formula	space group	method	result
Co2Ge2MgY	P-3m1, #164	r²SCAN	C_abs/V of a small sphere in water (400–700 nm) 21 μm²/μm³; C_abs/V of a small sphere in water (700–1350 nm) 7.3 μm²/μm³
Mn4NiZr5	P4/mmm, #123	r²SCAN	incompressibility 92 GPa
BaH7Ta	P21, #4	r²SCAN	effective mass of electrons 1.00 mₑ
In3PtY2	Pmm2, #25	r²SCAN	first-neighbor distance r(Pt–In) 2.70 Å; closest In–In contact distance 2.80 Å; first-neighbor distance r(Y–Pt) 3.02 Å; first-neighbor distance r(Y–In) 3.11 Å
Ag2SiTe4Zn	I-4, #82	r2SCAN+rVV10	effective mass of electrons 0.15 mₑ
AgFeGa	P4/nmm, #129	r²SCAN	closest Fe–Fe contact distance 2.47 Å; first-neighbor distance r(Fe–Ga) 2.53 Å; first-neighbor distance r(Ag–Ga) 2.79 Å
Ce3Cs3Te8Th	R-3m, #166	r2SCAN+rVV10	effective mass of conduction electrons within the a–b plane 40 mₑ
Cl4Cs3F3Pb2	Imm2, #44	r2SCAN + SOC	r2SCAN E_g w/ SOC 2.59 eV
Ge2LiSr	Pnma, #62	r²SCAN	modulus of elasticity in shear 31.7 GPa; Young modulus 76.3 GPa; Poisson's ratio ν 0.20; density 4.30 g/cm3; bulk modulus 42.2 GPa; elastic anisotropy index Aᵁ 0.32
GaNb4Se2Te6	Imm2, #44	HSE06	largest absolute integrated magnetization in any Nb atomic sphere 0.25 μB
C17H15NO	P-1, #2	HSE06	computed direct gap E_g^dir 3.84 eV; computed E_g (with SOC) 3.79 eV
Ba5Co4O21Y8	I4/m, #87	r2SCAN+U	magnetic moment per atom 0.32 μB/atom
Ba2GaSn6	Fm-3m, #225	r²SCAN	single-crystal elastic constant C11 59.0 GPa; single-crystal elastic constant C12 14.9 GPa; single-crystal elastic constant C44 5.8 GPa
CaO10V4	Pmm2, #25	r2SCAN+U	single-crystal elastic constant C44 20.8 GPa; single-crystal elastic constant C55 31.7 GPa; single-crystal elastic constant C66 63.6 GPa
Ca2Ge2Mn2N	C2/m, #12	r²SCAN	D(E_F) 0.24 per eV per atom
MnO8RaS2	C2/m, #12	r2SCAN+U shifted to the HSE06 gap	refractive index n (λ → ∞) 1.62; ε_∞ 2.63; n(589 nm) 1.63; long-wavelength birefringence 0.027; birefringence (λ = 589 nm) 0.028; reciprocal dispersive power 72